Crystal, Symmetry, System, Method, Result, measured
monoclinic BaTeF6, "C2/m, no. 12", -, r²SCAN, arithmetic mean of the Voigt and Reuss shear moduli 9.94 GPa; aggregate Young's modulus Y (VRH) 22.22 GPa; Voigt-Reuss-Hill Poisson ratio ν_VRH 0.117; isotropic aggregate VP 2.722 km/s; transverse sound velocity vt of the polycrystalline aggregate 1.792 km/s, -
CuGaGe, F-43m, -, PET-OMat-S (machine-learned potential), arithmetic mean of the Voigt and Reuss shear moduli 19.94 GPa; aggregate Young's modulus Y (VRH) 55.13 GPa; elastic constant C11 104.0 GPa; elastic constant C12 65.11 GPa; elastic constant C44 20.30 GPa; Voigt-Reuss-Hill Poisson ratio ν_VRH 0.382, -
CuAuCdGeS3Te, P1, -, PET-OMat-S (machine-learned potential), arithmetic mean of the Voigt and Reuss shear moduli 17.69 GPa; aggregate Young's modulus Y (VRH) 46.40 GPa; Γ-point frequency of the computational cell's topmost phonon branch 333.1 cm-1; mixing enthalpy with respect to Cm Cu2CdGeS3Te and Cm Au2CdGeS3Te 4.415 meV atom⁻¹; Voigt-Reuss-Hill Poisson ratio ν_VRH 0.311; isotropic aggregate VP 3.329 km/s, -
tetragonal CrTi5, "P4/mmm, no. 123", -, PET-OMat-S (machine-learned potential), arithmetic mean of the Voigt and Reuss shear moduli 13.34 GPa; aggregate Young's modulus Y (VRH) 38.36 GPa; elastic constant C11 161.0 GPa; elastic constant C12 73.19 GPa; elastic constant C13 85.15 GPa; elastic constant C33 124.2 GPa, -
tetragonal LuYLi2S4, "I-4m2, no. 119", -, PET-MAD-S 1.6+D3(BJ) (machine-learned potential), arithmetic mean of the Voigt and Reuss shear moduli 42.10 GPa; aggregate Young's modulus Y (VRH) 101.8 GPa; Γ-point frequency of the computational cell's topmost phonon branch 312.2 cm-1; mixing enthalpy with respect to I41/amd LiLuS2 and I41/amd LiYS2 4.587 meV atom⁻¹; Voigt-Reuss-Hill Poisson ratio ν_VRH 0.209; isotropic aggregate VP 5.161 km/s, -
hexagonal ZrHfCSe, "P63mc, no. 186", -, PET-MAD-S 1.6 (machine-learned potential), arithmetic mean of the Voigt and Reuss shear moduli 108.3 GPa; aggregate Young's modulus Y (VRH) 262.2 GPa; elastic constant C11 269.2 GPa; elastic constant C12 71.20 GPa; elastic constant C13 91.91 GPa; elastic constant C33 321.2 GPa, -
Ga2SeI4, I4/mmm, -, PET-OMAD-S (machine-learned potential), arithmetic mean of the Voigt and Reuss shear moduli 8.68 GPa; aggregate Young's modulus Y (VRH) 22.36 GPa; elastic constant C11 46.93 GPa; elastic constant C12 8.64 GPa; elastic constant C13 4.66 GPa; elastic constant C33 32.13 GPa, -
NbRu7, Fmm2, -, PET-MAD-S 1.6 (machine-learned potential), arithmetic mean of the Voigt and Reuss shear moduli 110.1 GPa; aggregate Young's modulus Y (VRH) 286.2 GPa; Voigt-Reuss-Hill Poisson ratio ν_VRH 0.300; isotropic aggregate VP 5.697 km/s; transverse sound velocity vt of the polycrystalline aggregate 3.047 km/s; ΘD (elastic) 420.3 K, -
trigonal PbKCsF6, "P312, no. 149", -, GGA-PBEsol, arithmetic mean of the Voigt and Reuss shear moduli 6.27 GPa; aggregate Young's modulus Y (VRH) 16.58 GPa; elastic constant C11 31.33 GPa; elastic constant C12 19.20 GPa; elastic constant C13 10.69 GPa, -
rocksaline MoMgN2, -, at 3 GPa, PET-OMAD-S (machine-learned potential), arithmetic mean of the Voigt and Reuss shear moduli 206.3 GPa; aggregate Young's modulus Y (VRH) 491.8 GPa; elastic constant C11 570.3 GPa; elastic constant C12 157.8 GPa; elastic constant C13 95.05 GPa; elastic constant C33 562.1 GPa, -
open-framework elemental silicon (Si24), -, -, PET-OMAD-S (machine-learned potential), arithmetic mean of the Voigt and Reuss shear moduli 43.30 GPa; aggregate Young's modulus Y (VRH) 109.6 GPa; Voigt-Reuss-Hill Poisson ratio ν_VRH 0.266; estimated Vickers hardness (empirical correlation) 6.538 GPa; isotropic aggregate VP 7.919 km/s; transverse sound velocity vt of the polycrystalline aggregate 4.474 km/s, "Si (Fd-3m): shear modulus = 65.97 GPa (298 K, quasi-isotropic), Poisson's ratio = 0.27 (single crystal, in (100) plane), longitudinal speed of sound = 8.47 km/s, transverse speed of sound = 5.41 km/s; Si (diamond, Fd-3m): Knoop hardness = 1150 kgf/mm² (300 K); Si (phase not stated): Young's modulus = 170 GPa (polycrystal, 298 K, polysilicon, uncertainty 10 GPa)"
monoclinic Sr5Se3STe, "Cm, no. 8", -, PET-MAD-S 1.6 (machine-learned potential), arithmetic mean of the Voigt and Reuss shear moduli 28.37 GPa; aggregate Young's modulus Y (VRH) 69.89 GPa; Γ-point frequency of the computational cell's topmost phonon branch 204.5 cm-1; mixing enthalpy with respect to I4/m Sr5Se4Te and I4/m Sr5S4Te 3.586 meV atom⁻¹; Voigt-Reuss-Hill Poisson ratio ν_VRH 0.232; isotropic aggregate VP 4.294 km/s, -
rhombohedral Zr5TiC3, "R3, no. 146", -, SevenNet-0 (machine-learned potential), arithmetic mean of the Voigt and Reuss shear moduli 46.79 GPa; aggregate Young's modulus Y (VRH) 124.2 GPa; elastic constant C11 218.5 GPa; elastic constant C12 73.27 GPa; elastic constant C13 81.64 GPa; elastic constant C33 169.8 GPa, -
trigonal SnTi2Ba3O9, "P-3m1, no. 164", -, rigid-ion Morse (force field), arithmetic mean of the Voigt and Reuss shear moduli 88.29 GPa; aggregate Young's modulus Y (VRH) 223.6 GPa; elastic constant C11 296.5 GPa; elastic constant C12 101.2 GPa; elastic constant C13 80.76 GPa; elastic constant C33 317.8 GPa, -
monoclinic P2Te3, "C2/m, no. 12", -, rVV10, arithmetic mean of the Voigt and Reuss shear moduli 17.40 GPa; aggregate Young's modulus Y (VRH) 43.17 GPa; Γ-point frequency of the computational cell's topmost phonon branch 274.6 cm-1; Voigt-Reuss-Hill Poisson ratio ν_VRH 0.240, -
tetragonal Ag2Ba2SeTeCl2, "P4mm, no. 99", -, PET-MAD-S 1.6+D3(BJ) (machine-learned potential), arithmetic mean of the Voigt and Reuss shear moduli 17.71 GPa; aggregate Young's modulus Y (VRH) 46.02 GPa; elastic constant C11 68.42 GPa; elastic constant C12 25.56 GPa; elastic constant C13 29.60 GPa; elastic constant C33 43.96 GPa, -
tetragonal InAlAg4Sc6, "I4/mmm, no. 139", -, PET-OMat-S (machine-learned potential), arithmetic mean of the Voigt and Reuss shear moduli 28.71 GPa; aggregate Young's modulus Y (VRH) 76.52 GPa; elastic constant C11 130.5 GPa; elastic constant C12 30.03 GPa; elastic constant C13 68.25 GPa; elastic constant C33 91.47 GPa, -
monoclinic ZrTiSr2O6, "C2/m, no. 12", -, GGA-PBEsol, arithmetic mean of the Voigt and Reuss shear moduli 65.34 GPa; aggregate Young's modulus Y (VRH) 173.8 GPa; Voigt-Reuss-Hill Poisson ratio ν_VRH 0.330; isotropic aggregate VP 6.929 km/s; transverse sound velocity vt of the polycrystalline aggregate 3.493 km/s, -
SrCaGe, F-43m, -, PBEsol0, arithmetic mean of the Voigt and Reuss shear moduli 22.44 GPa; aggregate Young's modulus Y (VRH) 54.46 GPa; elastic constant C11 77.29 GPa; elastic constant C12 8.84 GPa; elastic constant C44 16.81 GPa; Voigt-Reuss-Hill Poisson ratio ν_VRH 0.213, -
Ag2ZnTiS2Te2, Fmm2, -, PET-OMAD-S (machine-learned potential), arithmetic mean of the Voigt and Reuss shear moduli 12.09 GPa; aggregate Young's modulus Y (VRH) 33.85 GPa; Voigt-Reuss-Hill Poisson ratio ν_VRH 0.400; isotropic aggregate VP 3.671 km/s; transverse sound velocity vt of the polycrystalline aggregate 1.498 km/s; ΘD (elastic) 172.7 K, -
tetragonal CuAgZr2, "P4mm, no. 99", -, EAM (force field), arithmetic mean of the Voigt and Reuss shear moduli 32.16 GPa; aggregate Young's modulus Y (VRH) 87.39 GPa; elastic constant C11 113.6 GPa; elastic constant C12 91.10 GPa; elastic constant C13 97.63 GPa; elastic constant C33 140.7 GPa, -
orthorhombic GaNbO4 (gallium orthoniobate), "Pnc2, no. 30", -, PET-MAD-S 1.6 (machine-learned potential), arithmetic mean of the Voigt and Reuss shear moduli 71.16 GPa; aggregate Young's modulus Y (VRH) 190.2 GPa; energy relative to the C2/m phase 12.52 meV atom⁻¹; Voigt-Reuss-Hill Poisson ratio ν_VRH 0.336; isotropic aggregate VP 6.996 km/s; transverse sound velocity vt of the polycrystalline aggregate 3.475 km/s, -
Na2YBiTe3Se, Pm, -, PET-MAD-S 1.6 (machine-learned potential), arithmetic mean of the Voigt and Reuss shear moduli 18.60 GPa; aggregate Young's modulus Y (VRH) 46.21 GPa; Γ-point frequency of the computational cell's topmost phonon branch 178.4 cm-1; mixing enthalpy with respect to P2/m Na2YBiSe4 and P2/m Na2YBiTe4 4.653 meV atom⁻¹; Voigt-Reuss-Hill Poisson ratio ν_VRH 0.242; isotropic aggregate VP 3.181 km/s, -
tetragonal AlGaBaS4, "P4/nbm, no. 125", -, PET-OMat-S (machine-learned potential), arithmetic mean of the Voigt and Reuss shear moduli 16.64 GPa; aggregate Young's modulus Y (VRH) 42.23 GPa; elastic constant C11 51.44 GPa; elastic constant C12 16.86 GPa; elastic constant C13 13.95 GPa; elastic constant C33 87.92 GPa, -
rhombohedral Rh3Sc2Mg2, "R-3m, no. 166", -, PET-MAD-S 1.6 (machine-learned potential), arithmetic mean of the Voigt and Reuss shear moduli 36.18 GPa; aggregate Young's modulus Y (VRH) 96.66 GPa; elastic constant C11 159.7 GPa; elastic constant C12 71.83 GPa; elastic constant C13 69.46 GPa; elastic constant C33 143.3 GPa, -
HfPt2Cu, P4/mmm, -, MACE-MPA-0 (machine-learned potential), arithmetic mean of the Voigt and Reuss shear moduli 79.95 GPa; aggregate Young's modulus Y (VRH) 212.6 GPa; elastic constant C11 289.5 GPa; elastic constant C12 160.2 GPa; elastic constant C13 166.3 GPa; elastic constant C33 309.7 GPa, -
CaMg2NP, P4/mmm, -, GGA-PBEsol, arithmetic mean of the Voigt and Reuss shear moduli 70.43 GPa; aggregate Young's modulus Y (VRH) 165.5 GPa; elastic constant C11 185.5 GPa; elastic constant C12 57.13 GPa; elastic constant C13 25.52 GPa, -
MgZn4S3Te2, R3m, -, MACE-MPA-0 (machine-learned potential), arithmetic mean of the Voigt and Reuss shear moduli 16.18 GPa; aggregate Young's modulus Y (VRH) 43.32 GPa; elastic constant C11 66.36 GPa; elastic constant C12 32.19 GPa; elastic constant C13 27.78 GPa; elastic constant C33 99.75 GPa, -
tetragonal GaCu2BaS4, "I-42m, no. 121", -, PET-OMAD-S (machine-learned potential), arithmetic mean of the Voigt and Reuss shear moduli 24.25 GPa; aggregate Young's modulus Y (VRH) 64.65 GPa; elastic constant C11 116.2 GPa; elastic constant C12 67.24 GPa; elastic constant C13 46.80 GPa; elastic constant C33 65.67 GPa, -
Ti4ZnInN2, P-6m2, -, SevenNet-0 (machine-learned potential), arithmetic mean of the Voigt and Reuss shear moduli 52.47 GPa; aggregate Young's modulus Y (VRH) 138.7 GPa; elastic constant C11 190.2 GPa; elastic constant C12 89.87 GPa; elastic constant C13 95.19 GPa; elastic constant C33 228.5 GPa, -
cubic RuMoNbZr, "F-43m, no. 216", -, MACE-MPA-0 (machine-learned potential), arithmetic mean of the Voigt and Reuss shear moduli 89.37 GPa; aggregate Young's modulus Y (VRH) 236.5 GPa; elastic constant C11 432.2 GPa; elastic constant C12 117.8 GPa; elastic constant C44 60.08 GPa; Voigt-Reuss-Hill Poisson ratio ν_VRH 0.323, -
tetragonal ZnSc2Ta3, "P4/mmm, no. 123", -, PET-OMat-S (machine-learned potential), arithmetic mean of the Voigt and Reuss shear moduli 24.65 GPa; aggregate Young's modulus Y (VRH) 68.95 GPa; elastic constant C11 164.5 GPa; elastic constant C12 81.34 GPa; elastic constant C13 89.57 GPa; elastic constant C33 171.2 GPa, -